DFT results

At the DFT-PBEsol level, GaIn2Sb3 in Imm2, #44 (remark: without LO-TO splitting) shows a highest optical phonon frequency at Γ of 204 cm^-1. At the DFT-PBE level, Ga2In2Sb3P in R3m, #160 (+1% biaxial strain in the (0001) plane) shows a unit-cell parameter a of 4.474 Å, a unit-cell edge length c of 43.41 Å, a crystal density of 5.066 g/cc, an average nearest-neighbor distance of 2.673 Å, a min. P–1NN distance of 2.577 Å and a largest P–ligand distance in the first coordination shell of 2.654 Å.